Computed values

We ran PW91 on AuMnC2O6 in R-3 (at 10 GPa) and found that its net magnetic moment μ is 0.40 Bohr magnetons per atom.
When hexagonal CrFeNi2P2 in P-62m is calculated with GGA-PBEsol, the net magnetic moment μ is 0.55 Bohr magnetons per atom.